Compound	Symmetry	System	Functional	Remark	E_form [eV]
Ag2CuAl2	R-3m	neutral Al_Ag, 35-atom cell, from the pure elements	SOGGA	doubtful: it includes the strain energy of another functional's geometry	-0.23
SnGe2Si4	Imm2	neutral V_Sn (next to 4 Si), 28-atom cell, from the pure elements	GGA-PBEsol	doubtful: a label or description may not fit the structure that was computed	1.81
Pd5Au2Ag	Pbam	neutral Ag_Au, 32-atom cell, from the pure elements	HSE06 hybrid DFT	doubtful: it includes the strain energy of another functional's geometry	0.06
Au12CuIn3	Amm2	neutral In_Au (site 3 of 7), 32-atom cell, from the pure elements	r2SCAN+SOC	doubtful: it includes the strain energy of another functional's geometry	-0.32
RbMgIrCl6	P312	neutral V_Cl, 27-atom cell, from the pure elements	r2SCAN meta-GGA	-	3.01
NiAl8	I4/mmm	neutral V_Al (next to 11 Al and 1 Ni), 27-atom cell, Ni-rich	vdW-DF-cx	doubtful: it includes the strain energy of another functional's geometry	0.72
Y6In2NO	Fm-3m	neutral V_O, 40-atom cell, from the pure elements	DFT-LDA	doubtful: it includes the strain energy of another functional's geometry	7.16
ZrAuGa2	P4/mmm	neutral Zr_Au, 32-atom cell, from the pure elements	MS0	doubtful: it includes the strain energy of another functional's geometry	0.57
ZrTaMo14	Cmmm	neutral He_i, 32-atom cell, from the pure elements	r2SCAN+SOC	doubtful: it includes the strain energy of another functional's geometry	4.73
VW3CN3	P3m1	neutral v_W (site 1 of 3), 32-atom cell, from the pure elements	r2SCAN meta-GGA	-	2.03
V8GaC4	P-1	neutral v_V (site 2 of 4), 26-atom cell, from the pure elements	DFT-LDA	doubtful: it includes the strain energy of another functional's geometry	4.04
MnFe2Rh9	P4/mmm	neutral V_Fe, 48-atom cell, from the pure elements	r2SCAN meta-GGA	not the ground state	2.39
Rb2VBr6	Fm-3m	neutral He interstitial, 36-atom cell, from the pure elements	PET-OMat-S (machine-learned potential)	-	0.31
Sn4S3SeTe4	Cm	neutral Sn vacancy (site 3 of 3), 48-atom cell, from the pure elements	MACE-MPA-0 (machine-learned potential)	-	1.02
Cd3ZnSe2Te2	Pmm2	neutral Zn_Cd (site 3 of 3), 32-atom cell, from the pure elements	SevenNet-0+D3(BJ) (machine-learned potential)	-	-0.07
Mn4FeNi5	C2/m	neutral V_Mn (next to 2 Fe, 4 Mn and 8 Ni), 30-atom cell, from the pure elements	SevenNet-0 (machine-learned potential)	-	1.35
SrLaIr	P3m1	neutral La_i, 27-atom cell, from the pure elements	HSE06 hybrid DFT	doubtful: it includes the strain energy of another functional's geometry	0.84
LaAu2Zn2	I4/mmm	neutral V_Au, 25-atom cell, from the pure elements	r2SCAN-L	doubtful: it includes the strain energy of another functional's geometry	1.34
Co3AuSb12	R-3	neutral Sb vacancy (next to 1 Au, 1 Co and 2 Sb), 32-atom cell, from the pure elements	PET-OMat-S (machine-learned potential)	-	1.60
Cr5B2Ge	I4/mcm	neutral Ge_B, 32-atom cell, from the pure elements	r2SCAN meta-GGA	-	3.00
Mg6ZnGa	C2/m	neutral Mg_Zn, 32-atom cell, from the pure elements	HSE06 hybrid DFT	doubtful: it includes the strain energy of another functional's geometry	0.12
Cd5Zn3S7Te	Cm	neutral V_S (site 5 of 5), 32-atom cell, from the pure elements	HSE06 hybrid DFT	doubtful: it includes the strain energy of another functional's geometry	2.69
Sn6GeSi5	P3m1	neutral F_i, 36-atom cell, from the pure elements	SevenNet-0 (machine-learned potential)	-	-2.38
HfNbTe4	P-3m1	neutral V_Nb, 24-atom cell, from the pure elements	MACE-MPA-0 (machine-learned potential)	doubtful: it includes the strain energy of another functional's geometry	2.24
Fe14CoSi	Cmmm	neutral V_Fe (site 1 of 6), 32-atom cell, from the pure elements	r2SCAN meta-GGA	-	2.25
CaAlF6	Fm-3m	neutral V_F, 32-atom cell, from the pure elements	SevenNet-0 (machine-learned potential)	-	0.08
Ta2W3Mo2	C2/m	neutral Ta_W (14-fold site), 28-atom cell, from the pure elements	GGA-PBEsol	-	-0.16
Hf4GaAsN2	P-6m2	neutral Ga_Hf (site 2 of 2), 32-atom cell, from the pure elements	PET-MAD-S 1.6 (machine-learned potential)	-	2.84
Mg3Zn4O7	C2	neutral O_i, 28-atom cell, from the pure elements	BEEF-vdW	doubtful: it includes the strain energy of another functional's geometry	1.97
GaB4P4Sb	I-4	neutral H_i, 30-atom cell, from the pure elements	HSE06 hybrid DFT	doubtful: it includes the strain energy of another functional's geometry	2.12
Sc4CuC2Sb	P-6m2	neutral Sb-on-Cu antisite, 32-atom cell, from the pure elements	r2SCAN+SOC	-	-2.34
PtAu3	Pmm2	neutral V_Au (site 3 of 3), 32-atom cell, Pt-rich	HSE06 hybrid DFT	doubtful: it includes the strain energy of another functional's geometry	0.90